Simulation summary

[PBE] Ba2SrTi3O9 [Amm2] (remark: doubtful): mh* (harmonic average over directions) = 1.179 m_e
[TPSS] BaSrHfTiO6 [F-43m]: calculated direct band gap = 2.553 eV
[rigid-ion Morse (force field)] Ge1 O4 Si1 [Cmmm], +1% biaxial strain in the (001) plane (remark: without LO-TO splitting): highest optical phonon frequency at Γ = 987 cm⁻¹
[PET-MAD-S 1.6+D3(BJ) (machine-learned potential)] Al1 N4 Sc2 Y1 [R3m]: second-order elastic constant C44 = 145.2 GPa
[PBE] Fe6 Ho3 Zn2 [Im-3m]: ΔHf = -0.1 eV/atom
[Stillinger-Weber (force field)] Cd4 S2 Se1 Te1 [Amm2]: Hill shear modulus = 31.29 GPa, Young's modulus (Voigt–Reuss–Hill average) = 78.70 GPa, highest Γ-point phonon frequency of the simulation cell = 356.4 cm⁻¹, configurational energy relative to the ordered Pm structure containing 46% unlike pairs = 10.95 meV/atom, ν (Hill average) = 0.257, vL (polycrystal) = 4.210 km s⁻¹
[GW (G₀W₀@PBE)] Ge4S7Se [R3m] (remark: doubtful: the step to a band edge, which was taken from another method's bands, may not hold here): calculated bandgap energy = 0.7 eV
[r²SCAN] Mo2 S3 Se1, free-standing 2D crystal, +1.6% uniaxial strain along a shortest lattice vector: ionization potential (IP) = 5.9 eV
[HSEsol] S1 Se1 Si1, free-standing 2D crystal, on the lattice of GeSSe: calculated bandgap energy = 1.6 eV
[MS2] Mo1 Re1 Se4 [P-6m2]: net magnetization = 0.0 μ_B/atom
[WC] CuAu-ordered GaAlN2, -3% uniaxial strain along [001], other dimensions held: calculated bandgap energy = 3.0 eV
[PBE] orthorhombic barium indium oxide: ΔHf = -2.0 eV/atom